First-principles data

r²SCAN+rVV10//rev-vdW-DF2 gives the reaction cyclo[C(C(C)(CH3))CHCHC(CH)CHCH]* + O* → cyclo[C(C(C)(CH3))CHCHC(C)CHCH]* + OH* on Ru(10-11) (remark: the same calculation in rev-vdW-DF2 missed its lab check) an Ea relative to separately adsorbed reactants of 1.29 eV.